Crystal, Case, Method, Remark, Shear domain wall energy (Frenkel-Kontorova model) [eV/nm], "γ_DW (tensile, Frenkel-Kontorova) [eV/nm]", "Domain wall (DW) width (tensile type, Frenkel-Kontorova estimate) [nm]"
parallel BN bilayer along the Ab Bc → Ab Ca sliding path, "at +2% biaxial strain, sites lettered from the bottom, anions in capitals", DFT-LDA, not checked against measurements, 0.763, 1.192, 9.79